DFT results

compound & symmetry & system & functional & result \\
\hline
Al$_{5}$Cu & P$\bar{6}$m2 & - & GAM & density of states within about 0.4 eV of the Fermi energy 0.395 states/eV per atom \\
KMnO4 & - & (001) film, about 11 Å thick & r²SCAN & E$_{vac}$ − E$_{CBM}$ 5.62 eV \\